Simulation summary

Ga₄SnS₄ (Pa3̄) by r2SCAN => magnetic moment per atom 0.0 μB/atom
SrV₄O₈ (C2/m) by r2SCAN+U => shear modulus of elasticity 40 GPa, Young's modulus 104 GPa